Computed values

- FeSeS (space group No. 14): DD-RSH-CAM calculated largest spacing between adjacent energy levels near the Fermi level 2.357 eV, calculated electronic gap between occupied and empty levels 2.357 eV
- Hf₄C₂AsS (space group No. 187): SevenNet-l3i5 (machine-learned potential) cell volume per atom 15.5 Å3/atom
- TaSn₂ (space group No. 70), (100) facet, 8.4 Å film: r²SCAN average DOS within approximately ±0.2 eV of the Fermi level 0.598 states/eV per atom
- PtPbBi₆I₁₂ (space group No. 148), substitutional Se impurity at the I site (2-fold site), 1 in 24: PET-OMAD-S+D3(BJ) (machine-learned potential) substitution energy 0.70 eV
- Hf₂AlN MAX phase: PBEsol cell volume per atom 15.4 Å3/atom
- PdAl₅ (space group No. 140), substitutional Ga impurity at the Al site (9-fold site), 1 in 40: r²SCAN substitution energy 0.04 eV
- MgYRh (space group No. 62), substitutional Al impurity at the Mg site, 1 in 8: optB88-vdW (remark: doubtful: it includes the strain energy of another functional's geometry) substitution energy -0.95 eV
- beta-bismuth fluoride, (100) facet, 9.8 Å film: vdW-DF3-opt1 electron affinity 3.25 eV
- ScSnO₂ (space group No. 166), neutral Sn vacancy defect, 28-atom cell, from the pure elements: r2SCAN+SOC (remark: doubtful: it includes the strain energy of another functional's geometry) defect formation energy 0.67 eV
- RhPtCu₄ (space group No. 123): TM (remark: doubtful: it includes the strain energy of another functional's geometry) formation enthalpy -0.01 eV/atom
- MnFe2PdNi2 (space group P4/mmm): r²SCAN formation enthalpy -0.13 eV/atom
- TiMn₂Ga₃ (space group No. 65), (100) facet, 5.7 Å film: r²SCAN (remark: doubtful) work function φ 4.24 eV
- Co₂S₂₅ (space group No. 1), close pair: PBEsol+DMFT maximum long-time d-shell magnetic moment in the paramagnetic phase 1.802 μB, maximum equal-time d-shell moment 1.994 μB
- ordered Hg₀.₂Zn₀.₈Te (space group No. 119), (100) facet, 8.7 Å film: r2SCAN+D3(BJ)+SOC (remark: doubtful: it includes the strain energy of another functional's geometry) γ_surf 0.39 J/m2
- V3Mo4 (space group I4/mmm): LDA (remark: doubtful: it includes the strain energy of another functional's geometry) formation enthalpy -0.13 eV/atom
- ScPd14Ag (space group P4/mmm), neutral Pd vacancy (site 2 of 5), 32-atom cell: PBEsol average DOS within approximately ±0.4 eV of the Fermi level 1.167 states/eV per atom
- SrLuCuSe₃ (space group No. 63), substitutional Y impurity at the Lu site, 1 in 6: PBE0-1/3 calculated largest spacing between adjacent energy levels near the Fermi level 3.194 eV, calculated electronic gap between occupied and empty levels 3.194 eV
- Zr₆CuTe₂ (space group No. 157), substitutional Se impurity at the Te site, 1 in 12: SG4 average DOS within approximately ±0.4 eV of the Fermi level 0.715 states/eV per atom
- AcBr₂I (space group No. 63): PBEsol S-wave velocity of the polycrystalline material 1.586 km s⁻¹, Debye temperature from elastic constants 164.4 K
- KGaPo2 (space group I4/mcm): PBEsol cell volume per atom 33.2 Å3/atom
- Ca2Pd2Bi (space group C2/c), (010) surface, 11.3 Å film: PBEsol average DOS within approximately ±0.2 eV of the Fermi level 0.442 states/eV per atom
- ordered Ta₀.₇₅Nb₁.₂₅N₃ (space group No. 6): PET-OMAD-S (machine-learned potential) compression modulus 317 GPa
- Ga₂AlPAs₂ (space group No. 5), substitutional Mg impurity at the Ga site (next to 3 As and 1 P), 1 in 12: vdW-DF2 (remark: doubtful: it includes the strain energy of another functional's geometry) substitution energy -0.10 eV
- Y₅RuCu₄, (110)-oriented film, about 7 Å thick, with Pd for the outermost Cu: optPBE-vdW work function φ 3.65 eV
- Ti₂CrRh (space group No. 123), (110) facet, 8.5 Å film: r²SCAN average DOS within approximately ±0.2 eV of the Fermi level 0.801 states/eV per atom, degree of spin polarisation around E_F -55.26 %, highest spin magnetic moment among all atomic sites 3.218 μB
- ordered Hf₂NiAs₀.₇₅P₀.₂₅ (space group No. 8): HISS calculated energy band gap 0.00 eV
- LaCu₂Bi₂S₂O₄ (space group No. 12), substitutional I impurity at the S site, 1 in 8: rVV10 (remark: doubtful: it relaxed to a cell whose proportions differ from the given one's by over 8%) average DOS within approximately ±0.4 eV of the Fermi level 0.299 states/eV per atom
- BaZrWN₄ (space group No. 11), (110) facet, 8.0 Å film: HSE06 (remark: doubtful: the cells may differ in a second way, such as a distortion that only some of them made, so their differences needn't come from the stated change) electron affinity 1.44 eV
- ZrI₂Cl (space group No. 38), substitutional Te impurity at the I site (site 2 of 3), 1 in 16: HSE06+D3(BJ) calculated electronic gap between occupied and empty levels 0.000 eV
- Fe₅MnCoNi₅ (space group No. 8): MEAM (force field) S-wave velocity of the polycrystalline material 2.872 km s⁻¹, Debye temperature from elastic constants 424.5 K
- Mn₂Ga₃ (space group No. 83), substitutional Sn impurity at the Ga site (next to 8 Ga and 4 Mn), 1 in 18: HSE12 (remark: doubtful) M_tot per cell 45.95 μB
- In2Ga2S3Se3 (space group C2), (100) surface, 14.3 Å film: HSE06 electron affinity 5.15 eV